Computed values

Cs2CuMnSe4 [Fddd, orthorhombic] | r2SCAN+rVV10 | plasma energy: 0.31 eV | RMS Fermi velocity: 1.48 ×10⁵ m/s | λ × ρ0: 843 ×10⁻¹⁶ Ω m² | minimum plasma frequency: 0.21 eV | Drude plasma energy (maximum over directions): 0.39 eV | resistivity–mean free path product along the best axis: 616 ×10⁻¹⁶ Ω m²
Y2FeRu5B2 [P4/mbm, tetragonal] | r2SCAN | volume: 13.9 Å³ per atom